{"compound": "(10-11) corundum-type indium oxide surface", "space_group": "R-3c, rhombohedral", "system": "slab thickness = 9.1 Å", "method": "SevenNet-l3i5+D3(BJ) (machine-learned potential)", "surface energy [J/m²]": 1.7}
{"compound": "stishovite (SiO2)", "space_group": "P42/mnm", "system": "(001) surface, 5.3 Å film", "method": "MACE-MPA-0 (machine-learned potential)", "surface energy [J/m²]": 0.7, "expt.": "SiO2 (amorphous): mean surface energy 0.26 J/m² (296 K, total surface energy, anhydrous, heat of solution)"}
{"compound": "W2S5O", "space_group": "I4/mmm, tetragonal", "method": "PET-OMAD-S (machine-learned potential)", "volume [Å³ per atom]": 23}
{"compound": "SrCuP (strontium copper phosphide)", "space_group": "P63/mmc, hexagonal", "system": "neutral V_{P}, pure-element reservoirs, 24-atom supercell", "method": "SCAN", "remark": "doubtful: it includes the strain energy of another functional's geometry", "formation energy [eV]": 4.0}
{"compound": "Be-Cd compound BeCd2", "space_group": "C2/c, monoclinic", "method": "DFT-PBEsol", "remark": "doubtful: the cell and its end members may not have kept one structure", "energy of mixing from Be and Cd in the P63/mmc structure [meV/atom]": 240.3}
{"compound": "Ca4Al6O13", "space_group": "I-43m", "method": "PBE0@PBE", "computed widest gap near the Fermi level [eV]": 6.382, "computed gap between filled and empty levels [eV]": 6.382}
{"compound": "Pt2GeSi", "space_group": "P21/m", "system": "(010) surface, 5.5 Å film", "method": "DFT-PBE", "surface energy [J/m²]": 1.2}
{"compound": "zinc-blende aluminum arsenide", "space_group": "F-43m, cubic", "method": "HSE06@PBE", "computed band gap [eV]": 2.1, "expt.": "band gap 2.15 eV (zincblende, 298 K)"}
{"compound": "In2Sc3AlN6", "space_group": "Cm", "method": "DFT-PBEsol", "volume [Å³ per atom]": 14}
{"compound": "(100) Si2CGe surface", "space_group": "Pmn21, orthorhombic", "system": "slab thickness = 8.6 Å", "method": "WC", "ionization potential [eV]": 4.7}
{"compound": "cesium superoxide", "space_group": "I4/mmm, tetragonal", "system": "S_{O}, -2% (001) epitaxial strain, dopant fraction 1/16", "method": "BLYP", "density of states within about 0.4 eV of the Fermi level [states/eV per atom]": 1.147}
{"compound": "A15 niobium-tin", "system": "neutral Sn_{Nb}, Sn-rich limit, 32-atom supercell", "method": "PET-MAD-S 1.6 (machine-learned potential)", "formation energy [eV]": 0.6}
{"compound": "hexagonal lanthanum chloride", "system": "neutral H_{i}, 24 atoms per supercell", "method": "DFT-PBE", "remark": "doubtful", "net spin moment of the cell [μB]": 0.237, "largest spin moment on one atom [μB]": 0.076}
{"compound": "Pt3TeSe5", "space_group": "Cm", "system": "neutral Se vacancy (site 5 of 5), 27-atom cell", "method": "PBE+D3(BJ)", "density of states within about 0.4 eV of the Fermi level [states/eV per atom]": 0.366}
{"compound": "ordered Ga0.75Al0.25N", "space_group": "Pm, monoclinic", "system": "Pb_{Al}, 1 of 4 replaced", "method": "DFT-PBEsol", "lattice constant a [Å]": 5.217, "lattice constant b [Å]": 3.206, "lattice constant c [Å]": 5.544, "mean distance from the doped site to its 4 nearest neighbours [Å]": 2.259, "change in volume per atom [%]": 4.110}
{"compound": "ordered NiCl1.5Br0.5", "space_group": "C2/m, monoclinic", "method": "DFT (LDA)", "computed band gap [eV]": 0.2}
{"compound": "Mg3ZnSiGeO8", "space_group": "P3m1", "system": "neutral O vacancy (site 3 of 4), 28-atom cell, from the pure elements", "method": "MACE-MPA-0 (machine-learned potential)", "formation energy [eV]": 6.6}
{"compound": "hexagonal titanium diboride", "method": "r²SCAN+D3(BJ)-ATM", "density of states within about 0.4 eV of the Fermi level [states/eV per atom]": 0.120}
{"compound": "MgZnSe2", "space_group": "R3m", "method": "DFT-r2SCAN", "computed widest gap near the Fermi level [eV]": 2.268, "computed gap between filled and empty levels [eV]": 2.268}
{"compound": "pyrite-type nickel disulfide", "space_group": "Pa-3, cubic", "system": "neutral V_{Ni}, 24 atoms per supercell", "method": "DFT-PBEsol", "density of states within about 0.4 eV of the Fermi level [states/eV per atom]": 0.676}
{"compound": "titanium trisulfide", "space_group": "P21/m, monoclinic", "system": "sheet, 1-layer", "method": "DFT-PBEsol", "remark": "doubtful: it includes the strain energy of another functional's geometry", "formation energy [eV per atom]": -1.1}
{"compound": "InGaAl2O6 (indium gallium aluminum oxide)", "space_group": "R3, rhombohedral", "method": "DFT (LDA)", "remark": "doubtful: it includes the strain energy of another functional's geometry", "energy of mixing from InAlO3 and GaAlO3 in the R32 structure [meV/atom]": 4.004}
{"compound": "CuNi2O4 (copper nickel oxide)", "space_group": "Fd-3m, cubic", "system": "neutral V_{Cu}, pure-element reservoirs, 28-atom supercell", "method": "revTPSS", "remark": "doubtful: it includes the strain energy of another functional's geometry", "formation energy [eV]": 1.2}
{"compound": "ordered GaSb0.75As0.25", "space_group": "P-43m, cubic", "method": "TPSS", "density of states within about 0.4 eV of the Fermi level [states/eV per atom]": 0.040}